*SiCl₂CH₂CHCH₂ → *SiClCH₂CHCH₂ + *Cl on the Co/Si-terminated CoSi₂(110) facet by optB88-vdW//rev-vdW-DF2 (remark: not checked against measurements; the surface itself rearranges) => reaction energy with each species adsorbed separately 0.10 eV
reaction Ta(N(CH₃)₂)5(NH₃)* → Ta(N(CH₃)₂)5(NH₂)* + H* on N-terminated ε-TaN(10-11) by r2SCAN+rVV10//rev-vdW-DF2 (remark: this method puts whole depositions too far uphill) => reaction energy with each species adsorbed separately -2.37 eV
splitting of chemisorbed CH₂NH into adsorbed CHNH and a hydrogen adatom on Al-terminated Ni₂Al₃(10-11) by r2SCAN+rVV10//rev-vdW-DF2 (remark: not checked against measurements) => reaction energy with each species adsorbed separately -0.18 eV
OH-terminated α-Al₂O₃(0001) with a bridging-OH coverage of 15.3 per nm², reaction O-AlMe(OiPr)* + O3 → O-AlMe(OCMe2-OOOH)* (oxidant's insertion; following O-H* + AlMe2(OiPr) → O-AlMe(OiPr)* + CH4; the grafted Al is bonded to one O and one OH of the surface), 1.37 nm² supercell by r2SCAN+rVV10 (remark: not checked against measurements) => E(product) − E(separated reactants) -2.60 eV, reaction energy ΔE, separated reactants → product, at the most favorable site found -2.74 eV
the reaction Al(dmap)(CH3)* → Al(dmap)* + CH3* on Al/Cu-terminated η2-CuAl(001) (axes b < c < a), dmap: 1-dimethylamino-2-propoxide by rev-vdW-DF2 (remark: this method puts whole depositions too far uphill) => reaction energy with each species adsorbed separately -0.08 eV
SiCl₂SiCl₃* → SiCl₃* + SiCl₂* on the Ni/Si-terminated NiSi(010) surface (b < a < c) by optB88-vdW//rev-vdW-DF2 (remark: not checked against measurements) => reaction energy with each species adsorbed separately -0.86 eV
H loss from adsorbed H₂O to give OH* and H* on Ir(111) after preadsorption of 1.9 C5H5 per nm², supercell area of 1.61 nm² by rev-vdW-DF2 (remark: not checked against measurements; the layer rearranges into a lower form than its reference; the layer has a lower arrangement that the search missed) => reaction energy with each species adsorbed separately -0.01 eV
amorphous InGaZnO4, reaction In-O + NH3 → In-NH2 + H-O of one molecule with one In-O bond, at one 2.19 Å bond picked as typical, with the attacked In bonded to 6 O, and the leaving O to 4 In at angles of 108°, 112° and 139° to the bond by r2SCAN on r2SCAN+rVV10 geometries (remark: the same calculation in r2SCAN+rVV10 missed its lab check on reaction energies; a learned potential made the glass; other bonds change too; the search is unsure in glasses with a metal; the attacked bond doesn't fully break) => energy change on reaction, starting from the free gas and the gas-free glass (negative when favoured) 1.96 eV
F-terminated wurtzite ZnO(10-10) with 11.9 F/nm², ligand transfer F* + Zn(C2H5)2 → C2H5* + ZnF(C2H5), which hands C2H5 to a top Zn atom (originally bonded to 4 F and 1 O), 1.34 nm² supercell by rev-vdW-DF2//r2SCAN+rVV10 (remark: not checked against measurements; other bonds change too; the surface is metastable, as it has a lower form) => ΔE_rxn from the most strongly bound state found to the separated products 1.25 eV
otherwise clean 2×1 surface of fully strained Si₀.₅Ge₀.₅(001) on Si, in-plane strain −2.0%, reaction SiCl3* → SiCl2* + Cl* (decomposition of an adsorbed fragment; the group's Cl moves to a surface Si atom that is two bonds from its site, and its Si atom bonds to a surface Ge atom that is two bonds from its site) at the two atoms of one dimer (Si-SiCl3 and Si-Cl), 2.36 nm² supercell by RPBE//r2SCAN+rVV10 (remark: not checked against measurements; a state with two lone dangling bonds may have a lower, spin-polarized form; one random arrangement of the alloy) => Δ_rE 0.30 eV
Si₂H₆* + F* → SiH₃SiH₂* + HF* step on the (0001) surface of Ti₅Si₃ with mixed Si/Ti termination by rev-vdW-DF2 (remark: not checked against measurements; the program warned about an electronic state) => reaction energy with each species adsorbed separately 1.97 eV
H loss from cyclo[C(CH₂CH₃)CH₂CH₂CH₂CH₂]* to the surface, giving cyclo[C(CH₂CH₃)CH₂CH₂CH₂CH]* + H*, on Rh(100) by RPBE//rev-vdW-DF2 (remark: not checked against measurements) => reaction energy with each species adsorbed separately -0.32 eV